Simulation summary

compound & space group & system & functional & remark & result \\
\hline
NiB (nickel monoboride) & I4$_1$/amd & - & HSE & doubtful: it includes the strain energy of another functional's geometry & energy difference ΔE with respect to the Cmcm phase 31.69 meV/atom \\
intermetallic CaIrAu & Imma & - & GGA-PBEsol & - & average volume per atom 18.8 Å3/atom \\
ordered Mg$_{0.8}$Zn$_{0.2}$S$_{0.4}$Se$_{0.6}$ & Imm2 & -1.5% isotropic strain within the (001) plane & GGA-PBEsol & - & average volume per atom 23.6 Å3/atom \\
intermetallic TiNi$_5$ & Cmmm & under uniaxial strain of -1% in the [001] direction & GGA-PBEsol & without LO-TO splitting & highest-frequency Γ mode without LO–TO splitting 285 cm-1 \\
CaAg2In & Fm-3m & at 4.5 GPa & r²SCAN & - & average volume per atom 20.2 Å3/atom \\
Ba3LaY3O9 & R3 & - & MACE-MPA-0+D3(BJ) (machine-learned potential) & - & ΔH$_f$ -3.36 eV/atom \\
intermetallic Mg$_2$Y$_3$Sc & P4/mmm & under uniaxial strain of +3% in the [100] direction & r²SCAN & - & average volume per atom 28.4 Å3/atom \\
ordered Ga$_{0.75}$Al$_{0.25}$P$_{0.25}$As$_{0.75}$ & Amm2 & - & GGA-PBEsol & - & ΔH$_f$ -0.36 eV/atom \\